{"formula": "wurtzite GaN", "sg": "P63mc", "case": "Fe on Ga's site next to interstitial Li, charge +1, spin 5/2, about Cs symmetry, nucleus: Ga with 4 N at 1.94 to 1.95 Å, 3.19 Å from the atom with the most spin", "xc": "HSE", "remark": "the isotropic part lacks core polarization", "isotropic hyperfine parameter a(⁶⁹Ga) [MHz]": 4.83, "b(⁶⁹Ga) (axial hf term, A∥ = a + 2b) [MHz]": 1.08}
{"formula": "beta-Ga2O3", "case": "substitutional Ti impurity at the Ga site (Ti_Ga), charge 0, spin 1/2, on the Ga site with 6 O at a mean 2.00 Å, about Cs symmetry, nucleus: Ga with 4 O at 1.83 to 1.86 Å, 3.45 Å from the atom with the most spin, mean of 2 alike", "xc": "DD-PBE0 on HSE06 geometries", "remark": "rough, as it's sensitive to the k-mesh; the isotropic part lacks core polarization", "isotropic hyperfine parameter a(⁶⁹Ga) [MHz]": 8.51, "b(⁶⁹Ga) (axial hf term, A∥ = a + 2b) [MHz]": 0.59}